First-principles data

pseudomorphic Al0.25Ga0.75N on GaN(0001), Al atom (bonded to 3 N at 1.87 to 1.90 Å; 1.9 Å from the defect's centre; 6.2 Å into the Al0.25Ga0.75N from the interface at the N face (000-1) of GaN) at an N vacancy (charge 0; spin moment 1 μB; 6.1 Å into the Al0.25Ga0.75N from the interface at the Ga face (0001) of GaN) in a stack by PBEsol ΔSCF on HSE06 geometries (remark: atoms' shifts narrowly missed their lab check; one small model of the interface; the alloy is an ordered stand-in; the frozen core made Al's shifts 12% off in test molecules) => Al 2p initial-state shift with respect to the average binding energy in the interior of the Al₀.₂₅Ga₀.₇₅N without the defect 0.62 eV